BP (space group Imm2), neutral B vacancy, under -1.2% of biaxial strain in the (110) plane, 32-atom cell
functional: DFT (PBEsol)
average outward displacement of the defect's nearest neighbors: -0.024 Å
largest host-atom relaxation distance: 0.039 Å

triclinic GaAlO₃ (space group P1, No. 1), neutral O-site vacancy (site 3 of 6), 30-atom simulation cell
functional: DFT (PBE)
average outward displacement of the defect's nearest neighbors: -0.138 Å
largest host-atom relaxation distance: 0.267 Å

tetragonal Hf₅CN₄ (space group I4/m, No. 87), neutral Hf-site vacancy (next to 2 C and 4 N), 30-atom simulation cell
functional: DFT (PBE)
average outward displacement of the defect's nearest neighbors: 0.095 Å
largest host-atom relaxation distance: 0.127 Å

cubic YPtCu₄ (space group F-43m, No. 216), neutral Pt-site vacancy, 24-atom simulation cell
functional: DFT-LDA
average outward displacement of the defect's nearest neighbors: 0.014 Å
largest host-atom relaxation distance: 0.026 Å

trigonal InAl₂Sb₃ (space group P3m1, No. 156), neutral Al-site vacancy (site 2 of 2), 24-atom simulation cell
functional: DFT-LDA
average outward displacement of the defect's nearest neighbors: -0.482 Å
largest host-atom relaxation distance: 1.846 Å

tetragonal Ba₃HfPb₂O₉ (space group P4/mmm, No. 123), neutral Hf-on-Ba antisite (site 2 of 2), 30-atom simulation cell
functional: r2SCAN meta-GGA
average outward displacement of the defect's nearest neighbors: -0.327 Å
largest host-atom relaxation distance: 0.501 Å

triclinic GaAl₃As₄ (space group P1, No. 1), neutral Al-site vacancy (site 3 of 3), 32-atom simulation cell
functional: DFT (PBEsol)
average outward displacement of the defect's nearest neighbors: -0.254 Å
largest host-atom relaxation distance: 0.276 Å

monoclinic CaMgH₄ (space group P2₁/m, No. 11), neutral H-site vacancy (site 3 of 4), 24-atom simulation cell
functional: DFT (PBE)
average outward displacement of the defect's nearest neighbors: -0.009 Å
largest host-atom relaxation distance: 0.058 Å

monoclinic Nb₄CN₃ (space group Cm, No. 8), neutral Nb-site vacancy (next to 1 C and 5 N), 24-atom simulation cell
functional: DFT (PBE)
average outward displacement of the defect's nearest neighbors: 0.150 Å
largest host-atom relaxation distance: 0.187 Å

monoclinic Ge₃Si₅ (space group Pm, No. 6), neutral Ge-site vacancy (site 1 of 3), 32-atom simulation cell
functional: DFT (PBE)
average outward displacement of the defect's nearest neighbors: -0.270 Å
largest host-atom relaxation distance: 0.347 Å

Ga5AlAs4Sb2 (space group P1), neutral As vacancy (site 2 of 4), 24-atom cell
functional: r2SCAN meta-GGA
average outward displacement of the defect's nearest neighbors: -0.186 Å
largest host-atom relaxation distance: 0.826 Å

monoclinic W₃Mo (space group P2/m, No. 10), neutral W-site vacancy (site 2 of 2), 32-atom simulation cell
functional: DFT (PBEsol)
average outward displacement of the defect's nearest neighbors: -0.018 Å
largest host-atom relaxation distance: 0.033 Å